PBEsol gives the band of the antisymmetric C-H stretch of CH3 bonded to N (the lower in wavenumber of 2 such; 7 modes per cell) at the reacting site after the step Mg-O-H* + Hf(NMe2)4 → Mg-O-Hf(NMe2)3* + HNMe2 (earlier: MgCp2 binds at O-H and loses Cp as CpH, then H2O replaces the grafted group's Cp with OH, releasing CpH) on α-cristobalite SiO2(101) with 4.9 single silanols per nm² (1.6 nm² cell) (remark: not checked against measurements; the product may have lower forms; rough, from few k-points) an infrared intensity (per cell, summed over both in-plane directions) of 230 km/mol.